Calculations on NiCu4Al5 (C2/m) with DFT (r2SCAN) yield a plasma energy in r2SCAN of 6.61 eV, a resistivity at 300 K of a square wire 8 nm wide in r2SCAN of 15.4 μΩ cm, a phonon-limited resistivity at 77 K by Ziman's formula in r2SCAN of 0.66 μΩ cm, a Drude lifetime of the electrons at 300 K in r2SCAN of 20.4 fs, a rise of the phonon-limited resistivity with temperature at 300 K in r2SCAN of 0.384 % per K and a ratio of the highest to the lowest resistivity by direction in r2SCAN of 1.64. With the bands' velocities (r²SCAN, with PBEsol's spin-orbit correction), we obtain for Mg5Pd5Sb (P3m1) (spin-orbit: if heavy) a plasma energy in r2SCAN of 4.70 eV. With DFT (r2SCAN), we obtain for TaNi2TeSe (Pnma) a plasma energy in r2SCAN of 2.89 eV, a resistivity at 300 K of a square wire 8 nm wide in r2SCAN of 53.1 μΩ cm, a phonon-limited resistivity at 77 K by Ziman's formula in r2SCAN of 13.38 μΩ cm, a Drude lifetime of the electrons at 300 K in r2SCAN of 8.2 fs, a rise of the phonon-limited resistivity with temperature at 300 K in r2SCAN of 0.352 % per K and a ratio of the highest to the lowest resistivity by direction in r2SCAN of 48.62. With DFT (r2SCAN), we obtain for Ir3La6O (Cmc2_1) a plasma energy in r2SCAN of 1.51 eV, a resistivity at 300 K of a square wire 8 nm wide in r2SCAN of 244.9 μΩ cm, a phonon-limited resistivity at 77 K by Ziman's formula in r2SCAN of 52.02 μΩ cm, a Drude lifetime of the electrons at 300 K in r2SCAN of 9.0 fs, a rise of the phonon-limited resistivity with temperature at 300 K of 0.343 % per K and a ratio of the highest to the lowest resistivity by direction in r2SCAN of 1.34.